Calculated properties

compound & system & method & remark & segregation energy from the same sort of site in bulk NiAl (negative if bound) (most stable site) [eV] \\
\hline
tin on the Ni sublattice at the Σ3 (112)[1$\bar{1}$0] symmetric tilt grain boundary in NiAl with the CsCl structure & 1.24 solute atoms per nm² & r2SCAN meta-GGA & not checked against measurements & -0.76 \\